Computed values

## adlayer of atomic N on Al/Cu-terminated η2-CuAl(001) (axes b < c < a), 1.23 nm² cell
RPBE//rev-vdW-DF2 results
remark: not checked against measurements; the surface itself rearranges; at best metastable in rev-vdW-DF2; may be far too high, as forms that rebuild the surface were set aside
average formation energy per adsorbed species at 10.6 per square nanometre, relative to N2 in the gas phase: -0.28 eV